substitutional H on the Si site 2.8 Å below the Si/Ti-terminated C54-TiSi$_{2}$(131) surface, axes a < b < c, H sits at the side of the vacancy, whose formation is included
functional: rev-vdW-DF2
remark: metastable, as a structure with a displaced host atom lies lower
height of H above the clean surface's top atoms: -3.62 Å
displacement of H from the lattice site: 1.30 Å
distance from H to the nearest Si: 1.80 Å
distance from H to the nearest Ti: 1.90 Å
Bader charge of H: -0.53 e
largest displacement of a host atom: 0.97 Å

Pt(111) slab with a single H-for-Pt substitution at 2.3 Å depth, H sits at the side of the vacancy, whose formation is included
functional: rev-vdW-DF2
height of H above the clean surface's top atoms: -0.85 Å
displacement of H from the lattice site: 1.46 Å
distance from H to the nearest Pt: 1.81 Å
Bader charge of H: 0.03 e
largest displacement of a host atom: 0.12 Å